DFT-PBEsol predicts that monoclinic TaCsBr6 [C2/m] (remark: without LO-TO splitting) has a highest optical phonon frequency at Γ of 225 cm-1.
r2SCAN+D4 gives monoclinic C14H12F4I2N2 [P2_1/c] a me* of 2.68 m₀.
DFT (LDA) predicts that Rh4CoPtAl6 [P4/mmm] has a net magnetic moment μ of 0.0 μB/atom.
MACE-MPA-0 (machine-learned potential) predicts that tetragonal WZrGe [P4/nmm] has a lowest q = 0 optical phonon frequency ν_opt (minus sign if imaginary) of 99.59 cm-1.
DFT (r2SCAN) predicts that cubic Al2NiPt [Fm-3m] has an average volume per atom of 13 Å^3/atom.
r2SCAN+rVV10 gives orthorhombic ordered ZnS0.25Se0.75 [Pmm2] a directional harmonic mean hole mass ⟨1/mh*⟩⁻¹ of 0.340 m₀.
DFT (r2SCAN) gives tetragonal ordered SnSe0.8Te0.2 [I4/mmm] (on the lattice of Pb5Se4Te) an average nearest-neighbor distance of 2.962 Å and a ⟨dNN⟩ (Sn site, 6-fold coordination) of 3.129 Å.
hybrid DFT (HSE06) gives tetragonal GaNi2Mo [P4/mmm] a computed VBM–CBM gap of 0.0 eV.